Computed values

[r²SCAN] MgCdZn₂S₄ in I-4, tetragonal: magnetic moment = 0.00 μB per atom
[r²SCAN] LaB3O6 in C2/c: magnetic moment = 0.00 μB per atom
[r²SCAN] Sr₁₂RuGe₃H₆O₄ in Im-3, cubic: magnetic moment = 0.00 μB per atom
[r²SCAN] ReSi₃P₃ in R3m, rhombohedral: magnetic moment = 0.00 μB per atom
[r²SCAN] Mo2Pt in P21/m: magnetic moment = 0.00 μB per atom
[r²SCAN] RuCuAl₂ in P4/mmm, tetragonal: magnetic moment = 0.00 μB per atom
[r²SCAN] Cs₂MgSi₄Te₈ in I-42m, tetragonal: magnetic moment = 0.00 μB per atom
[r²SCAN] ZrTiRh in Amm2: magnetic moment = 0.00 μB per atom
[r2SCAN+rVV10] H6Si2C2O3 in P321: magnetic moment = 0.00 μB per atom
[r2SCAN+rVV10] WMoO₆ in P2₁, monoclinic: magnetic moment = 0.00 μB per atom
[r2SCAN+rVV10] BeIn2S4 in Pc: magnetic moment = 0.00 μB per atom
[r²SCAN] Pd2PtB in C2/c: magnetic moment = 0.00 μB per atom
[r2SCAN+rVV10] SnONH in R3m, rhombohedral: magnetic moment = 0.00 μB per atom
[r²SCAN] BaSrZr₂O₆ in Pmc2₁, orthorhombic: magnetic moment = 0.00 μB per atom
[r²SCAN] Ba₃Al₁₂S₂₀ in Pm, monoclinic: magnetic moment = 0.00 μB per atom
[r2SCAN+rVV10] AsO in P2₁/c, monoclinic: magnetic moment = 0.00 μB per atom